Simulation summary

Gd2 Se1 Te1 (R-3m) / DFT (r2SCAN) / net spin moment 0.00 μB per atom
Co1 Ni1 O2 (C2/m) / DFT-PBEsol / net spin moment 0.00 μB per atom